First-principles data

According to r2SCAN + harmonic transition-state theory, P_{i} diffusion in MoN (molybdenum mononitride) in Pnma (kick-out configuration with P in place of N at the energy minimum, transport along the fastest axis [001], 1 bar P2 atmosphere, hypothetical dilute solution with no compound forming) (remark: not checked against measurements; the defect's cell may have distorted, which slightly raises its energy; the small cell strains the interstitial, raising its energy; the small cell strains the saddle, raising its energy; one saddle of the network is mostly a move of host atoms, with an assumed prefactor; a lower path may have been missed; reaching this path from the most stable site may cost more) has a base-10 logarithm of the permeability in atoms per meter per second at 100 °C of -76.0, a base-10 logarithm of the permeability in atoms per meter per second at 400 °C of -34.4 and a base-10 logarithm of the permeability in atoms per meter per second at 800 °C of -15.1.

At the rev-vdW-DF2//r2SCAN+rVV10 level, HNMe2 adsorbed on bare tetragonal SrTiO3(001), TiO2-ended (coverage 0.83 per nm², intact) (remark: the real surface's reconstruction is left out) shows an E_slab+ads − E_slab − E_ads,free of -1.40 eV.